Calculated properties

transition-state theory on RPBE//r²SCAN+rVV10 predicts that the reaction O-V(C5H5)* + H2O → O-V(OH)* + CpH (co-reactant's ligand exchange; following O-H* + VCp2 → O-V(C5H5)* + CpH; the grafted V is bonded to one O and one OH of the surface) on alpha-cristobalite SiO2 (101) surface, single silanol coverage 4.9 /nm² (1.63 nm² slab cell) (remark: r2SCAN+rVV10 missed its lab check on barriers; a lower path may exist) has a log10(k/s⁻¹) from the adsorbed state at 300 °C of 2.3 and a log10(k/s⁻¹) from the adsorbed state at 400 °C of 3.8. transition-state theory on r²SCAN+rVV10 predicts that the reaction O-H* + ZnEt2 → O-ZnEt* + C2H6 (first ligand exchange) on OH- and H-capped Si0.5Ge0.5(100) (OH on the Si, H on the Ge of each dimer, on alternate sides of the row) (1.22 nm² slab cell) (remark: this method missed its lab check on barriers; one random arrangement of the alloy) has a log10(k/s⁻¹) from the adsorbed state at 300 °C of 6.5 and a log10(k/s⁻¹) from the adsorbed state at 400 °C of 7.4. transition-state theory on HSE06-D3(BJ)//r²SCAN+rVV10 predicts that the reaction O-SnI3* + H2O → O-SnI2(OH)* + HI (co-reactant's ligand exchange; following O-H* + SnI4 → O-SnI3* + HI; the grafted Sn is bonded to one O and one OH of the surface) on hydroxylated In2O3 (bixbyite) (111), 3.4 bridging OH/nm^2 (1.78 nm² slab cell) (remark: r2SCAN+rVV10 missed its lab check on barriers; a higher saddle may lie on the way; a lower path may exist; the barrier may be largely the molecule's release from another site; the products lie above the transition state) has a log10(k/s⁻¹) from the adsorbed state at 400 °C of 2.2. transition-state theory on r²SCAN+rVV10 predicts that the reaction O-H* + NbF5 → O-NbF4* + HF (first ligand exchange) on hydroxylated α-Al2O3(0001) with 15.3 bridging OH per nm² (periodic cell with a 1.37 nm² cross section) (remark: this method missed its lab check on barriers; other bonds change too) has a log10(k/s⁻¹) from the adsorbed state at 100 °C of 3.8, a log10(k/s⁻¹) from the adsorbed state at 200 °C of 5.5, a log10(k/s⁻¹) from the adsorbed state at 300 °C of 6.5 and a log10(k/s⁻¹) from the adsorbed state at 400 °C of 7.3. transition-state theory on rev-vdW-DF2//r²SCAN+rVV10 predicts that the etch step CCl4(g) → CCl3 (on 1 Ir) + Cl (on 1 Ir), where the CCl3 is held only through its Cl, with no bond from its C to the surface (CCl4 breaking its C-Cl bond) on bare (110) facet of IrO2 (lateral cell area of 1.20 nm²) (remark: not checked against measurements) has a log10(k/s⁻¹) from the adsorbed state at 25 °C of 10.4, a log10(k/s⁻¹) from the adsorbed state at 250 °C of 11.6 and a log10(k/s⁻¹) from the adsorbed state at 600 °C of 12.3. transition-state theory on ωB97M-V//r²SCAN+rVV10 predicts that the reaction O-H* + AlMe3 → O-AlMe2* + CH4 (first ligand exchange) on wurtzite-phase ZnO(10-10) carrying 3.0 terminal OH/nm², 3.0 bridging OH/nm² and 3.0 H2O/nm² (1.34 nm² slab cell) (remark: r2SCAN+rVV10 missed its lab check on barriers) has a log10(k/s⁻¹) from the adsorbed state at 100 °C of 5.1, a log10(k/s⁻¹) from the adsorbed state at 200 °C of 6.8, a log10(k/s⁻¹) from the adsorbed state at 300 °C of 7.9 and a log10(k/s⁻¹) from the adsorbed state at 400 °C of 8.7. transition-state theory on r²SCAN+rVV10 gives the etch step *Ni + *F → NiF(g) (the Ni is an adatom, and takes F from the terrace) on Ni(111) at a terrace loading of 1.2 F/nm² (lateral cell area of 0.83 nm²) (remark: not checked against measurements; a higher saddle may lie on the way; the products lie above the transition state) a log10[k(25 °C)/s⁻¹] for crossing the barrier of 9.1, a log10[k(250 °C)/s⁻¹] for crossing the barrier of 10.7 and a log10[k(600 °C)/s⁻¹] for crossing the barrier of 11.6. transition-state theory on rev-vdW-DF2//r²SCAN+rVV10 predicts that the etch step *NH2 + *NH → *N + NH3(g) (NH3 forming from NH2 and a neighbouring NH; once the site has reacted with 3 HBr) on unpassivated GaN(10-10) surface (periodic slab with a lateral area of 0.99 nm²) (remark: not checked against measurements; the initial surface may have a lower form; the products lie above the transition state) has a common logarithm of the barrier-crossing rate coefficient in s⁻¹ at 25 °C of -34.9, a common logarithm of the barrier-crossing rate coefficient in s⁻¹ at 250 °C of -13.9 and a common logarithm of the barrier-crossing rate coefficient in s⁻¹ at 600 °C of -2.7. transition-state theory on HSE06-D3(BJ)//r²SCAN+rVV10 with a ωB97M-V cluster correction predicts that the reaction N-H* + ZnMe2 → N-ZnMe* + CH4 (first ligand exchange) on β-Si3N4(0001) functionalized with 6.0 NH2 and 6.0 NH per square nanometer (periodic cell with a 1.50 nm² cross section) (remark: r2SCAN+rVV10 missed its lab check on barriers) has a log10(k/s⁻¹) from the adsorbed state at 300 °C of 0.2 and a log10(k/s⁻¹) from the adsorbed state at 400 °C of 2.0. transition-state theory on RPBE//r²SCAN+rVV10 predicts that the ligand transfer F* + AlCl2(CH3) → Cl* + AlFCl(CH3), which hands Cl to a top La atom (originally bonded to 9 F) on LaF3(0001) (1.33 nm² cell) (remark: r2SCAN+rVV10 missed its lab check on barriers; a higher saddle may lie on the way; a lower path may exist; other bonds change too) has a log10(k/s⁻¹) from the adsorbed state at 150 °C of 0.1, a log10(k/s⁻¹) from the adsorbed state at 250 °C of 2.4 and a log10(k/s⁻¹) from the adsorbed state at 350 °C of 4.0. transition-state theory on HSE06-D3(BJ)//r²SCAN+rVV10 predicts that the reaction Si4H10(g) → Si2H5* + Si2H5* (dissociative adsorption) at the two atoms of one dimer (bare Si and bare Si) on otherwise H-covered Si(001)-2×1 (2.36 nm² cell) (remark: r2SCAN+rVV10 missed its lab check on barriers; a lower path may exist) has a log10(k/s⁻¹) from the adsorbed state at 800 °C of 10.3 and a log10(k/s⁻¹) from the adsorbed state at 1000 °C of 10.8. transition-state theory on r²SCAN+rVV10 predicts that the etch step *RuI + *I → RuI2(g) (the Ru is an adatom, and takes I from the terrace) on Ru(0001) at a terrace loading of 1.0 I/nm² (lateral cell area of 1.01 nm²) (remark: not checked against measurements; the initial surface has a lower form; the products lie above the transition state) has a log10[k(25 °C)/s⁻¹] for crossing the barrier of 10.2, a log10[k(250 °C)/s⁻¹] for crossing the barrier of 11.2 and a log10[k(600 °C)/s⁻¹] for crossing the barrier of 11.7. transition-state theory on HSE06-D3(BJ)//r²SCAN+rVV10 predicts that the reaction O-Sn(OMe)3* + H2O → O-Sn(OH)(OMe)2* + MeOH (co-reactant's ligand exchange; following O-H* + Sn(OMe)4 → O-Sn(OMe)3* + MeOH; the grafted Sn is bonded to two O and one OH of the surface) on hydroxylated β-Ga2O3(010) surface (5.8 terminal OH nm⁻², 5.8 bridging OH nm⁻²) (1.37 nm² slab cell) (remark: r2SCAN+rVV10 missed its lab check on barriers) has a log10(k/s⁻¹) from the adsorbed state at 300 °C of 2.3 and a log10(k/s⁻¹) from the adsorbed state at 400 °C of 3.8. transition-state theory on r²SCAN+rVV10 gives the reaction Si3H8(g) → SiH(SiH3)2* + H* (dissociative adsorption; SiH(SiH3)2 goes to the Ge rest atom and H to the Ge adatom) at an adatom and the nearest rest atom (bare Ge and bare Ge) on clean Ge(111) 2×2 surface with Ge adatoms (1.66 nm² slab cell) (remark: this method missed its lab check on barriers) a log10(k/s⁻¹) from the adsorbed state at 300 °C of 6.2, a log10(k/s⁻¹) from the adsorbed state at 400 °C of 7.1 and a log10(k/s⁻¹) from the adsorbed state at 500 °C of 7.7. transition-state theory on r²SCAN+rVV10 gives the reaction O-H* + SiH3(NiPr2) → O-SiH3* + HNiPr2 (first ligand exchange) on GaAs(110) with adsorbed OH (one per top Ga) and H (one per top As) (1.35 nm² slab cell) (remark: this method missed its lab check on barriers) a log10(k/s⁻¹) from the adsorbed state at 100 °C of 4.1, a log10(k/s⁻¹) from the adsorbed state at 200 °C of 5.9, a log10(k/s⁻¹) from the adsorbed state at 300 °C of 7.1 and a log10(k/s⁻¹) from the adsorbed state at 400 °C of 7.9. transition-state theory on rev-vdW-DF2//r²SCAN+rVV10 gives the reaction Me* → CH2* + H* (ligand's decomposition on a metal; following CH4 → Me* + H) on bare Pt(111) (1.07 nm² cell) (remark: its electronic state is in doubt) a lg(k/s⁻¹) at 100 °C of 3.1, a lg(k/s⁻¹) at 200 °C of 5.0, a lg(k/s⁻¹) at 300 °C of 6.2 and a lg(k/s⁻¹) at 400 °C of 7.0. transition-state theory on RPBE//r²SCAN+rVV10 predicts that the reaction O-H* + ZnEt2 → O-ZnEt* + C2H6 (first ligand exchange) on hydroxylated rutile-phase SnO2(110) bearing 4.7 terminal and 4.7 bridging OH groups per nm² (1.29 nm² slab cell) (remark: r2SCAN+rVV10 missed its lab check on barriers; charge probably enters the slab's conduction band, so it's sensitive to the k-mesh and method; sensitive to the slab's thickness; the path was followed in a higher electronic state; the surface has already gained unpaired spins) has a log10(k/s⁻¹) from the adsorbed state at 100 °C of 0.0, a log10(k/s⁻¹) from the adsorbed state at 200 °C of 2.7 and a log10(k/s⁻¹) from the adsorbed state at 300 °C of 4.4. transition-state theory on r²SCAN+rVV10 predicts that the reaction H* + H* → H2(g) (recombinative desorption) at facing atoms of two dimer rows (Ge-H and Sn-H) on H-terminated Ge(001)-(2×1) (2.56 nm² slab cell) (remark: this method missed its lab check on barriers) has a lg(k/s⁻¹) at 300 °C of -0.6, a lg(k/s⁻¹) at 400 °C of 1.5 and a lg(k/s⁻¹) at 500 °C of 3.0. transition-state theory on HSE06-D3(BJ)//r²SCAN+rVV10 predicts that the reaction CH3* → CH2* + H* (decomposition of an adsorbed fragment; the group's H moves to a surface Si atom that is bonded to its site) at the two atoms of one dimer (Si-CH3 and bare Si) on otherwise H-terminated 3C-SiC(001)-(2×1) surface (1.52 nm² slab cell) (remark: r2SCAN+rVV10 missed its lab check on barriers) has a lg(k/s⁻¹) at 1100 °C of 5.5, a lg(k/s⁻¹) at 1350 °C of 6.8 and a lg(k/s⁻¹) at 1600 °C of 7.7. transition-state theory on rev-vdW-DF2//r²SCAN+rVV10 gives the reaction In(CH3)2* + H* → InCH3* + CH4(g) (elimination from an adsorbed fragment; the group's CH3 leaves with the other site's H) at two bonded surface atoms (In-H and N-In(CH3)2) on InN (10-10) surface, otherwise clean (1.61 nm² slab cell) (remark: not checked against measurements; a lower path may exist; the surface rearranged as it relaxed) a decadic logarithm of the kinetic constant in 1/s from the starting configuration of the reaction path at 400 °C of 3.3, a decadic logarithm of the kinetic constant in 1/s from the starting configuration of the reaction path at 550 °C of 5.2 and a decadic logarithm of the kinetic constant in 1/s from the starting configuration of the reaction path at 700 °C of 6.5. transition-state theory on rev-vdW-DF2//r²SCAN+rVV10 gives the reaction NMe2* → NMe* + CH3* (ligand's decomposition on a metal; following HNMe2 → NMe2* + H) on W(110) clean surface (1.13 nm² slab cell) (remark: not checked against measurements) a lg(k/s⁻¹) at 100 °C of -3.2, a lg(k/s⁻¹) at 200 °C of 0.3, a lg(k/s⁻¹) at 300 °C of 2.6 and a lg(k/s⁻¹) at 400 °C of 4.2. transition-state theory on ωB97M-V//r²SCAN+rVV10 gives the reaction MoO2Cl2 → MoO2Cl* + Cl* (dissociative adsorption) on bare anatase TiO2(101) (1.16 nm² cell) (remark: r2SCAN+rVV10 missed its lab check on barriers; a lower path may exist) a log10(k/s⁻¹) from the adsorbed state at 100 °C of 10.3, a log10(k/s⁻¹) from the adsorbed state at 200 °C of 10.8, a log10(k/s⁻¹) from the adsorbed state at 300 °C of 11.1 and a log10(k/s⁻¹) from the adsorbed state at 400 °C of 11.3. transition-state theory on rev-vdW-DF2//r²SCAN+rVV10 gives the reaction H2O(g) + H* → OH* + H2(g) (exchange with a surface group; the molecule's H atom bonds to the surface group's H atom, and the rest of the molecule stays on the surface) at a surface Al atom on (11-20) surface of AlN, otherwise clean (periodic cell with a 1.07 nm² cross section) (remark: not checked against measurements; a lower path may exist; the saddle may be that of another motion) a log10(k/s⁻¹) from the adsorbed state at 1100 °C of 11.3, a log10(k/s⁻¹) from the adsorbed state at 1350 °C of 12.1 and a log10(k/s⁻¹) from the adsorbed state at 1600 °C of 12.6. transition-state theory on HSE06-D3(BJ)//r²SCAN+rVV10 gives the ligand transfer Cl* + Al(CH3)3 → CH3* + AlCl(CH3)2, which hands CH3 to a top Co atom (originally bonded to 5 Cl) on CoCl2(10-14) (1.49 nm² cell) (remark: r2SCAN+rVV10 missed its lab check on barriers; a higher saddle may lie on the way; a lower path may exist; the products lie above the transition state) a log10(k/s⁻¹) from the adsorbed state at 150 °C of 2.3, a log10(k/s⁻¹) from the adsorbed state at 250 °C of 4.5 and a log10(k/s⁻¹) from the adsorbed state at 350 °C of 5.9. transition-state theory on rev-vdW-DF2//r²SCAN+rVV10 predicts that the reaction Ga(C2H5)3(g) → Ga(C2H5)2* + C2H5* (dissociative adsorption) at the two atoms of one dimer (bare As and bare As) on clean AlAs(001)-c(4×4)β (the dimer is the middle one of its block, 1.28 nm² cell) (remark: r2SCAN+rVV10 missed its lab check on barriers) has a log10(k/s⁻¹) from the adsorbed state at 400 °C of 3.5, a log10(k/s⁻¹) from the adsorbed state at 550 °C of 5.1 and a log10(k/s⁻¹) from the adsorbed state at 700 °C of 6.3.